Within rev-vdW-DF2, CrFeCl4 (space group Cm) (-2.4% biaxial strain in the (001) plane) is found to have a density of states within about 0.2 eV of the Fermi level of 0.524 states/eV per atom, a spin polarisation near the Fermi level of -52.94 %, a largest spin moment on one atom of 3.574 μB, an energy relative to the unstrained cell of 6.989 meV/atom and a mean in-plane stress, positive in tension of -2.158 GPa. Within DFT-LDA, L21 Cu2NiSn is found to have a density of states within about 0.2 eV of the Fermi level of 0.411 states/eV per atom and a mean Fermi velocity of 7.656 10⁵ m/s. Within DFT (PBEsol), Y2TiAlO6 (yttrium titanium aluminum oxide) (space group No. 123) is found to have a density of states within about 0.2 eV of the Fermi level of 0.376 states/eV per atom, a spin polarisation near the Fermi level of 28.88 % and a largest spin moment on one atom of 0.302 μB. RuNi3GeSi3 (space group No. 146) was studied in r2SCAN meta-GGA, where its density of states within about 0.2 eV of the Fermi level equals 0.333 states/eV per atom. Within LDA (VWN), ZrTi3Si3Ge (space group No. 6) (+2.4% biaxial strain in the (001) plane) is found to have a density of states within about 0.2 eV of the Fermi level of 0.323 states/eV per atom. Within DFT-LDA, WSnSe4 (tungsten tin selenide) (space group No. 187) is found to have a density of states within about 0.2 eV of the Fermi level of 0.330 states/eV per atom. intermetallic TiNbMo2 (space group No. 44) (+1.6% uniaxial strain along [100], other dimensions held) was studied in DFT (PBE), where its density of states within about 0.2 eV of the Fermi level equals 0.906 states/eV per atom, its mean Fermi velocity equals 4.021 10⁵ m/s, its energy relative to the unstrained cell equals 4.322 meV/atom and its uniaxial stress, positive in tension equals 4.782 GPa. BiPbGeTaO6 (space group F-43m) was studied in DFT (PBE) (remark: doubtful), where its density of states within about 0.2 eV of the Fermi level equals 0.081 states/eV per atom.